crystal  space group  case  functional  remark  result
Ni<sub>3</sub>Au<sub>2</sub>CuSn<sub>2</sub>  Pm  +2.4% uniaxial deformation along [100], cell otherwise fixed  PBEsol  -  D(E) averaged from about 0.2 eV below to about 0.2 eV above E<sub>F</sub> 0.581 states/eV per atom; total energy per atom referenced to zero strain 4.839 meV/atom; uniaxial stress (tension positive) 4.132 GPa
2H-tungsten diselenide  P6<sub>3</sub>/mmc  strained +1.12% in shear between [11-20] and [1-100]  GFN1-xTB (tight binding)  doubtful  effective mass of electrons 0.57 m_e